DFT results

indium gallium phosphide InGa2P3 (#119), (110) in-plane biaxial strain of +2.25%; WC; theoretical bandgap: 0.83 eV
WZrS2Te2 (#187); r2SCAN+rVV10; mean atomic volume: 22.6 Å^3/atom